Calculated properties

Calculations on the initial uptake of SnCl4 with no inhibitor on Si(100)-(2×1), with one Cl on each dimer atom versus amorphous SiO2 with 4.1 OH per nm² (precursor at 10 Pa) with transition-state theory on rev-vdW-DF2//r2SCAN+rVV10 (no better than guessing on published processes) (remark: this method missed its lab check on sticking probabilities; first steps on ideal surfaces, not a film's selectivity; one patch of a glass that a learned potential made; the limits are for a further step that takes 1 s or no time; the slab has a lower form; this approach missed its lab check on selectivity; uptake on Cl-terminated Si may be too low; uptake on SiO2 may be too low) yield a lower bound for the base-10 logarithm of the ratio of uptake rates on Cl-passivated Si versus SiO2 at 250 °C of -23.3, a lower bound for the base-10 logarithm of the ratio of uptake rates on Cl-passivated Si versus SiO2 at 400 °C of -20.8, a lower bound for the base-10 logarithm of the ratio of uptake rates on Cl-passivated Si versus SiO2 at 550 °C of -19.2, a log10 uptake rate ratio (Cl-terminated Si/SiO2, 250 °C, upper bound) of -15.7, a log10 uptake rate ratio (Cl-terminated Si/SiO2, 400 °C, upper bound) of -11.9 and a log10 uptake rate ratio (Cl-terminated Si/SiO2, 550 °C, upper bound) of -9.6.